Crystal	Symmetry	Theory	Bulk modulus [GPa]	experiment
Te3 V2	C2/m	rVV10	38	-
Ca3 N1 Zn1	Pm3̄m	PET-MAD-S 1.6 (machine-learned potential)	46	-
Br4 Cl2 Pd1 Rb2	I4/mmm	PBEsol	14	-
Ga2 Mo2 Ti1	P4/mbm	MACE-MPA-0 (machine-learned potential)	195	-
Pb4 S1 Se1 Te2	Cmmm	GFN1-xTB (tight binding)	98	-
Ge2 Sc1 Y1	Pmc2₁	PET-OMAD-S (machine-learned potential)	87	-
As5 Ga2 In4 P1	Pm	PET-MAD-S 1.6 (machine-learned potential)	59	-
SrAuCuSi2	I-4m2	PBEsol	97	-
spinel zinc aluminum selenide	-	MACE-MPA-0+D3(BJ) (machine-learned potential)	80	ZnAl2Se4 (defect chalcopyrite, I-4): bulk modulus 43.7 GPa (second-order Birch-Murnaghan fit, high-pressure X-ray diffraction)
Ag3 As2 Cs1 Rb2	R3̄m	HSE06	21	-
Sc3SiSe2	Immm	PBEsol	87	-
KSnF3	R-3	SevenNet-0 (machine-learned potential)	14	-